r²SCAN gives Ba4BiS2 [Cmcm] (remark: the magnetic order is undecided) a site magnetic moment (max.) of 0.09 μ_B, a net magnetization of 0.04 T and a spin polarization ratio at the Fermi energy (absolute value) of 49 %. HSE06 predicts that zinc-blende aluminum monophosphide [F-43m] has an aa component of the lattice thermal conductivity tensor at 300 K (phonon Boltzmann equation, DFT-HSE06) of 106.06 W/m·K, a lattice thermal conductivity along the b axis at 300 K from the Boltzmann transport equation with HSE06 of 106.06 W/m·K, a component of the lattice thermal conductivity tensor along c at 300 K (DFT-HSE06, BTE) of 106.06 W/m·K, a Λ50 at 300 K (phonon BTE, HSE06) of 218.2 nm, a Tr(κL)/3 of the isotope-pure crystal at 300 K from the phonon Boltzmann equation with HSE06 of 106.06 W/m·K and a 4ph share of the total scattering rate of heat-carrying phonons at 300 K (HSE06 phonon BTE) of 8.4 %. Experimentally, it has a thermal conductivity of 92 W/(m K) (cubic) and a thermal conductivity of 0.9 W/(cm K) (zincblende). HSE06 gives chalcopyrite lithium aluminum ditelluride a largest eigenvalue of the κl tensor at 300 K (HSE06 + BTE) of 8.74 W/m·K. r²SCAN+rVV10 predicts that Au2Sb [P-3m1] has a computed bandgap of 0.00 eV. Boltzmann equation in r²SCAN gives Sc2Ti2O7 [C2/m] a Wigner coherence term as a fraction of the total lattice thermal conductivity at 300 K (r2SCAN, Boltzmann transport) of 8.29 %, a lattice thermal conductivity anisotropy ratio κ_max/κ_min at 300 K (BTE, r2SCAN) of 1.20, a lattice thermal conductivity along the least conductive direction at 300 K (BTE, r2SCAN) of 6.34 W/m·K, a mean relative spectral width of the phonon modes at 300 K from Boltzmann transport theory at the r²SCAN level of 2.86 % and a lattice thermal conductivity (κxx + κyy + κzz)/3 at 300 K in r2SCAN of 6.77 W/m·K. HSE06 gives HgAsF4 [P-1] a computed bandgap of 4.72 eV. r²SCAN gives InSbSe [Pnma] a shear modulus G of 16 GPa and an elastic modulus (E) of 39 GPa. GW (G0W0 from r²SCAN) gives cristobalite-like boron orthophosphate a computed bandgap of 11.23 eV.